Formula	Space group	Theory	Result
NbSiP	I4/mmm, tetragonal	r2SCAN	ε2^inter(0.5 eV) 38; ε2^inter(0.75 eV) 32; ε2^inter(1 eV) 28; ε2^inter(1.25 eV) 23; ε2^inter(1.5 eV) 23; ε2^inter(2 eV) 17
AgUVO6	P21/c, monoclinic	r2SCAN	silver 4d occupation number per atom 9.9; occupied Ag 4d band center relative to the valence band maximum -0.95 eV; uranium 6d occupation number per atom 1.6; occupied U 6d band center relative to the valence band maximum -3.96 eV; uranium 5f occupation number per atom 2.5; occupied U 5f band center relative to the valence band maximum -2.27 eV
CsBePuS3	P21/m	r2SCAN+rVV10 shifted to the HSE06 gap	refractive index at 589 nm in a direction 25° from the a axis 2.03; 589 nm refractive index for polarization 45° off the c-axis 2.28; b-axis refractive index at 589 nm 2.47
MgInVO4	C2/m, monoclinic	r2SCAN+U	minimum magnesium–oxygen bond distance d_min 1.97 Å; minimum vanadium–oxygen bond distance d_min 2.05 Å; minimum indium–oxygen bond distance d_min 2.14 Å